{"compound": "regular Zr-O bond near the interface of orthorhombic Hf0.5Zr0.5O2(100) on amorphous SiO2", "system": "0.6 Å into the orthorhombic Hf0.5Zr0.5O2 from interface 1, total charge 0, reaction: Zr-O + H2 → Zr-H + H-O", "method": "HSE06 + transition-state theory with a kT/h prefactor", "remark": "one path at one site in one model; not checked against measurements", "log10(k_forward [s⁻¹]), ZPE included, at 125 °C": -7.5, "log10(k_forward [s⁻¹]), ZPE included, at 400 °C": 1.0, "base-10 logarithm of the reverse rate constant (s⁻¹) including zero-point energy at 125 °C": 3.1, "base-10 logarithm of the reverse rate constant (s⁻¹) including zero-point energy at 400 °C": 7.3}
{"compound": "Si DB with three O nearest neighbours near the Si(001)/SiO2 interface (model #3)", "system": "3.6 Å into the amorphous SiO2 from interface 2, total charge 0, reaction: Si-H + H2O → Si-OH + H2", "method": "r2SCAN+rVV10 + transition-state theory with a kT/h prefactor", "remark": "one path at one site in one model; not checked against measurements", "log10(k_forward [s⁻¹]), ZPE included, at 125 °C": -4.2, "log10(k_forward [s⁻¹]), ZPE included, at 400 °C": 3.0, "base-10 logarithm of the reverse rate constant (s⁻¹) including zero-point energy at 125 °C": -15.4, "base-10 logarithm of the reverse rate constant (s⁻¹) including zero-point energy at 400 °C": -3.6}
{"compound": "a Si dangling bond (backed by three C) near the interface of SiO2 on 4H-SiC(1-100)", "system": "0.2 Å into the 4H-SiC from interface 1, total charge 0, reaction: Si• + HF → Si-F + H", "method": "RPBE + transition-state theory with a kT/h prefactor", "remark": "one path at one site in one model; the released atom ends up bonded, not free; a higher saddle may be missing; not checked against measurements", "log10(k_forward [s⁻¹]), ZPE included, at 125 °C": 1.6, "log10(k_forward [s⁻¹]), ZPE included, at 400 °C": 6.4}
{"compound": "unsaturated bond on a Ga atom bonded to three As atoms, close to the interface of HfO2 on GaAs(110)", "system": "1.0 Å into the GaAs from interface 1, the upper (110) face of GaAs against HfO2, total charge +1, reaction: Ga-H + H in a bond of the channel → bare Ga + H2", "method": "HISS + transition-state theory with a kT/h prefactor", "remark": "one path at one site in one model; the bonds that change differ from those named; not checked against measurements", "log10(k_forward [s⁻¹]), ZPE included, at 125 °C": 4.8, "log10(k_forward [s⁻¹]), ZPE included, at 400 °C": 8.3, "base-10 logarithm of the reverse rate constant (s⁻¹) including zero-point energy at 125 °C": 2.5, "base-10 logarithm of the reverse rate constant (s⁻¹) including zero-point energy at 400 °C": 7.0}
{"compound": "Si dangling-bond defect with O_3 back-bonding near the interface of nitrided SiO2 on Si0.75Ge0.25(110) under strain to Si", "system": "6.1 Å into the amorphous SiO2 from interface 1, total charge +1, reaction: Si-H + H on an anion → bare Si + H2", "method": "r2SCAN + transition-state theory with a kT/h prefactor", "remark": "one path at one site in one model; the same calculation in HSE06 missed its lab check", "log10(k_forward [s⁻¹]), ZPE included, at 125 °C": 8.5, "log10(k_forward [s⁻¹]), ZPE included, at 400 °C": 10.5, "base-10 logarithm of the reverse rate constant (s⁻¹) including zero-point energy at 125 °C": 10.9, "base-10 logarithm of the reverse rate constant (s⁻¹) including zero-point energy at 400 °C": 11.9}
{"compound": "an O vacancy near the interface of HfO2/SiO2 on Si0.75Ge0.25(001) strained to Si", "system": "0.7 Å into the amorphous SiO2 from interface 1, the upper (001) face of Si0.75Ge0.25 against SiO2, total charge 0, reaction: Si-Si + H2O → Si-OH + H-Si", "method": "r2SCAN + transition-state theory with a kT/h prefactor", "remark": "one path at one site in one model; not checked against measurements", "log10(k_forward [s⁻¹]), ZPE included, at 125 °C": 5.3, "log10(k_forward [s⁻¹]), ZPE included, at 400 °C": 8.6, "base-10 logarithm of the reverse rate constant (s⁻¹) including zero-point energy at 125 °C": -14.3, "base-10 logarithm of the reverse rate constant (s⁻¹) including zero-point energy at 400 °C": -3.0}
{"compound": "a Ga dangling bond (backed by three N) near the interface of SiO2 on the polar faces of Al0.25Ga0.75N", "system": "0.6 Å into the Al0.25Ga0.75N from interface 1, the metal face, (0001), of Al0.25Ga0.75N against SiO2, total charge 0, reaction: Ga-H → bare Ga + H on a nearby anion", "method": "HSE06 + transition-state theory with a kT/h prefactor", "remark": "one path at one site in one model; not checked against measurements", "log10(k_forward [s⁻¹]), ZPE included, at 125 °C": -11.2, "log10(k_forward [s⁻¹]), ZPE included, at 400 °C": -1.1}
{"compound": "a Ge dangling bond (backed by two Ge and one O) near the interface of Al2O3 on Ge(001)", "system": "0.9 Å into the Ge from interface 1, the upper (001) face of Ge against Al2O3, total charge 0, reaction: Ge-H → bare Ge + H in a nearby bond", "method": "r2SCAN + transition-state theory with a kT/h prefactor", "remark": "one path at one site in one model; the bonds that change differ from those named; not checked against measurements", "log10(k_forward [s⁻¹]), ZPE included, at 125 °C": -11.5, "log10(k_forward [s⁻¹]), ZPE included, at 400 °C": -1.3, "base-10 logarithm of the reverse rate constant (s⁻¹) including zero-point energy at 125 °C": -4.5, "base-10 logarithm of the reverse rate constant (s⁻¹) including zero-point energy at 400 °C": 2.8}
{"compound": "a regular Ga-O bond near the interface of Al2O3 on Al0.25Ga0.75N(0001)", "system": "0.1 Å into the amorphous Al2O3 from interface 1, the Ga face, (0001), of Al0.25Ga0.75N against Al2O3, total charge 0, reaction: Ga-O + H2 → Ga-H + H-O", "method": "RPBE + transition-state theory with a kT/h prefactor", "remark": "one path at one site in one model; not checked against measurements", "log10(k_forward [s⁻¹]), ZPE included, at 125 °C": -1.7, "log10(k_forward [s⁻¹]), ZPE included, at 400 °C": 4.5, "base-10 logarithm of the reverse rate constant (s⁻¹) including zero-point energy at 125 °C": 6.8, "base-10 logarithm of the reverse rate constant (s⁻¹) including zero-point energy at 400 °C": 9.5}
{"compound": "silicon dangling bond with two N neighbors and one O neighbor, near the interface between Si(001) and Si4O5N2", "system": "4.1 Å into the amorphous Si4O5N2 from interface 1, total charge 0, reaction: Si-H + HCl → Si-Cl + H2", "method": "r2SCAN + transition-state theory with a kT/h prefactor", "remark": "one path at one site in one model; not checked against measurements", "log10(k_forward [s⁻¹]), ZPE included, at 125 °C": 5.6, "log10(k_forward [s⁻¹]), ZPE included, at 400 °C": 8.8, "base-10 logarithm of the reverse rate constant (s⁻¹) including zero-point energy at 125 °C": 4.2, "base-10 logarithm of the reverse rate constant (s⁻¹) including zero-point energy at 400 °C": 8.0}
{"compound": "three-coordinated Si defect (2 × Si, 1 × O neighbors) near the interface of Si(001) with HfO2", "system": "0.4 Å into the Si from interface 1, the upper (001) face of Si against HfO2, total charge 0, reaction: Si-F + H2O → Si-OH + HF", "method": "HISS + transition-state theory with a kT/h prefactor", "remark": "one path at one site in one model; an end point may not be fully relaxed; more than one step, with one saddle converged; not checked against measurements", "log10(k_forward [s⁻¹]), ZPE included, at 125 °C": 3.4, "log10(k_forward [s⁻¹]), ZPE included, at 400 °C": 7.5}
{"compound": "As atom with a dangling bond and two back bonds to Ga near the boundary between Al₂O₃ and As-terminated (001) GaAs", "system": "0.7 Å into the GaAs from interface 1, the upper As-terminated (001) face of GaAs against Al2O3, total charge 0, reaction: among the atoms of As• + HCl, a step that breaks Cl-H and forms As-H and Al-Cl", "method": "RPBE + transition-state theory with a kT/h prefactor", "remark": "one path at one site in one model; a more direct path may be much lower; not checked against measurements", "log10(k_forward [s⁻¹]), ZPE included, at 125 °C": 10.8, "log10(k_forward [s⁻¹]), ZPE included, at 400 °C": 11.9}
{"compound": "threefold-coordinated Si with back bonds to one Ge, one O and one Si near the interface of HfO2/SiO2 on Si-strained Si0.5Ge0.5(001)", "system": "0.4 Å into the Si0.5Ge0.5 from interface 4, the lower (001) face of Si0.5Ge0.5 against SiO2, total charge 0, reaction: Si• + H2O → Si-OH + H", "method": "LC-ωPBE + transition-state theory with a kT/h prefactor", "remark": "one path at one site in one model; the molecule starts bonded to another atom; the released atom ends up bonded, not free; not checked against measurements", "log10(k_forward [s⁻¹]), ZPE included, at 125 °C": -4.6, "log10(k_forward [s⁻¹]), ZPE included, at 400 °C": 2.8}
{"compound": "Si DB backed by three Si atoms near the Si(001)/HfSiO4 interface", "system": "0.5 Å into the Si from interface 2, the lower (001) face of Si against HfSiO4, total charge -1, reaction: Si-H + H in a bond of the channel → bare Si + H2", "method": "HSE06 + transition-state theory with a kT/h prefactor", "remark": "one path at one site in one model; the bonds that change differ from those named; this method missed its lab check", "log10(k_forward [s⁻¹]), ZPE included, at 125 °C": -2.3, "log10(k_forward [s⁻¹]), ZPE included, at 400 °C": 4.2, "base-10 logarithm of the reverse rate constant (s⁻¹) including zero-point energy at 125 °C": 1.5, "base-10 logarithm of the reverse rate constant (s⁻¹) including zero-point energy at 400 °C": 6.4}